AlI* on Mo(321)
functional: detailed balance with unit sticking on r²SCAN+rVV10//rev-vdW-DF2
remark: the same calculation in rev-vdW-DF2 missed its lab check on binding energies
log10 k$_{des}$ (s⁻¹) at 200 °C: -32.9
log10 k$_{des}$ (s⁻¹) at 300 °C: -24.4
log10 k$_{des}$ (s⁻¹) at 400 °C: -18.4

CH$_3$NC(CH$_3$)NCH$_2$* on Ru(0001)
functional: detailed balance with unit sticking on optB88-vdW//rev-vdW-DF2
remark: the same calculation in rev-vdW-DF2 missed its lab check on binding energies
log10 k$_{des}$ (s⁻¹) at 200 °C: -15.9
log10 k$_{des}$ (s⁻¹) at 300 °C: -9.9
log10 k$_{des}$ (s⁻¹) at 400 °C: -5.7